Simulation summary

The (11-20) surface of MgCd2S2Se (space group P3m1) (4.2 Å film) was studied in HSE06@PBE, where its calculated E_gap equals 3.30 eV. A neutral O interstitial in CdZnO2 (space group Pmn21) (32-atom cell, from the pure elements) was studied in SevenNet-l3i5 (machine-learned potential), where its defect formation enthalpy ΔHf equals 1.45 eV. Within GFN1-xTB (tight binding), Al4As2PSb (space group Cm) is found to have a Γ-point frequency of the computational cell's topmost phonon branch of 416.0 cm-1. O6SiTi2 (space group C2) was studied in rigid-ion Morse (force field), where its mean atomic volume equals 16.6 Å³ per atom. Within SCAN, AsBiLi2O6 (space group R3) is found to have an electron band mass of 0.51 m0. GeSiTi2 (space group C2/m) was studied in LDA (remark: doubtful), where its avg. Fermi velocity vF equals 3.386 10⁵ m/s. Within GGA-PBE, a slab model of the (111) surface of Ni3Pt (thickness of about 8 Å, with substitution of the outermost Pt by Ge) is found to have a mean nearest-neighbor separation of 2.528 angstrom, a vertical distance between the top and bottom atoms of 6.377 angstrom and a shortest interatomic distance between a substituted site and the remainder of the film of 2.586 angstrom. Within HSE06@PBE, the silver aluminate (0 1 0) surface (space group Pna21) (6.9 Å thick) is found to have an E_vac − E_CBM of 4.73 eV. Within GGA-PBEsol, AlGaN2Sc3Ta3 (space group Amm2) is found to have a theoretical density of 8.748 g/cm³, a mean nearest-neighbor separation of 2.289 angstrom, a cell parameter a of 8.565 angstrom, a unit cell dimension b of 3.254 angstrom, a c-axis length of 10.93 angstrom and a mean interatomic distance between aluminum and its 8 nearest neighbouring atoms of 2.833 angstrom. Within SevenNet-l3i5 (machine-learned potential), the η-AuSn4 (1 1 0) surface (space group Ccce) (5.8 Å thick) is found to have a surface formation energy of 0.18 J m⁻². Within GGA-PBE, CrGe2Si2W (space group Amm2) is found to have a formation energy from the elements of -0.09 eV per atom. Within GGA-PBEsol, the GeLi2Zn (1 1 0) surface (space group F-43m) (6.5 Å thick) is found to have a mean nearest-neighbor separation of 2.570 angstrom, a film thickness t from the outermost nuclear positions of 5.286 angstrom and a minimum interatomic distance of 2.483 angstrom. Within PET-MAD-S 1.6 (machine-learned potential), the (100) surface of SnGe2 (space group C2/m) (18.9 Å film, hydrogen-capped) is found to have an excess energy per unit surface area vs. the bulk and free H2 molecules of 0.522 J m⁻². the Cs2F6Pd (1 1 0) surface (space group Fm-3m) (6.3 Å thick) was studied in GGA-PBE, where its E_vac − E_CBM equals 4.69 eV. The (11-20) surface of AgInTe2 (space group R-3m) (8.4 Å film) was studied in GGA-PBEsol, where its mean nearest-neighbor separation equals 2.813 angstrom, its film thickness t from the outermost nuclear positions equals 6.471 angstrom and its minimum interatomic distance equals 2.784 angstrom. Within LAK, the (11-20) surface of GaAlN2 (space group P3m1) (9.4 Å film) is found to have a calculated Eg (direct) of 2.896 eV.